First-principles data

Crystal, Symmetry, System, Functional, Remark, Substitution energy [eV]
Pt3Mo, P4/mmm, "substitutional Re impurity at the Mo site (ReMo), substitution level 1/9", OFR2, doubtful: it includes the strain energy of another functional's geometry, 0.44
In2CuAuTe4, I-4, "substitutional Pt impurity at the Au site (PtAu), substitution level 1/5", PBEsol, -, 0.39
Nb13Ti3, Amm2, "substitutional Hf impurity at the Ti site (HfTi) (next to 12 Nb and 2 Ti), substitution level 1/6", r²SCAN, -, 0.12
TiO2-B, -, "substitutional Pd impurity at the Ti site (PdTi) (5-fold site), substitution level 1/12", r2SCAN+rVV10, doubtful: it includes the strain energy of another functional's geometry, 9.57